DFT results

amorphous indium gallium oxide with an atomic In:Ga ratio of 2:1, H atom (of a hydroxyl; nearest O at 1.006 and 1.57 Å; its O has In at 2.09 Å (which has 7 O), In at 2.19 Å (6 O), In at 2.36 Å (6 O)) at interstitial H (charge +1; as a hydroxyl; nearest metals In at 2.3 Å, In at 2.5 Å, In at 2.8 Å, In at 2.8 Å and In at 2.8 Å) by r²SCAN (remark: such values missed their lab check, which had only other elements; a learned potential made the glass) -> quadrupolar coupling C_Q(²H) 0.174 MHz, electric-field-gradient (EFG) asymmetry η 0.06
amorphous In-Zn oxide (In:Zn = 1:3), H atom (of a hydroxyl; nearest O at 0.967 and 2.06 Å; its O has Zn at 1.92 Å (which has 4 O), Zn at 2.13 Å (4 O)) at interstitial H (charge -1; as a hydroxyl; nearest metals Zn at 2.5 Å, Zn at 2.6 Å, Zn at 2.7 Å, Zn at 2.7 Å and In at 2.9 Å) by HSE06 on r2SCAN geometries (remark: such values missed their lab check, which had only other elements; a learned potential made the glass; it may ionize in a larger cell; metals trap two of the electrons, and in HSE06 such forms are almost never as stable as charge +1; includes a lasting rearrangement of the glass) -> quadrupolar coupling C_Q(²H) 0.289 MHz, electric-field-gradient (EFG) asymmetry η 0.04
amorphous In-Zn oxide (In:Zn = 5:1), H atom (of a hydroxyl; nearest O at 0.979 and 2.71 Å; its O has In at 2.18 Å (which has 4 O), In at 2.32 Å (6 O), In at 2.32 Å (6 O)) at interstitial H (charge -1; as a hydroxyl; nearest metals In at 2.4 Å, In at 2.7 Å, In at 2.8 Å, In at 2.8 Å and Zn at 3.2 Å) by LAK on r2SCAN geometries (remark: such values missed their lab check, which had only other elements; a learned potential made the glass; it may ionize in a larger cell; metals trap two of the electrons, and in HSE06 such forms are almost never as stable as charge +1; includes a lasting rearrangement of the glass) -> quadrupolar coupling C_Q(²H) 0.262 MHz, electric-field-gradient (EFG) asymmetry η 0.02
amorphous gallium zinc oxide with an atomic Ga:Zn ratio of 5:1, H atom (neighbours Ga at 1.54 Å (which has 3 O); nearest O at 2.56 and 2.71 Å) at interstitial H (charge -1; as H on metal; nearest metals Ga at 1.5 Å, Ga at 2.7 Å, Ga at 2.8 Å, Ga at 3.2 Å and Zn at 3.4 Å) by HSE06 on r2SCAN geometries (remark: such values missed their lab check, which had only other elements; a learned potential made the glass; usually not the lowest form at this charge) -> quadrupolar coupling C_Q(²H) 0.079 MHz, electric-field-gradient (EFG) asymmetry η 0.02